ωB97X-D3(BJ) gives gaseous ZnCl(OAc)⁺ (doublet, rearranged, cation of: (acetato)chlorozinc) an energy of zero-point vibrations of 1.384 eV.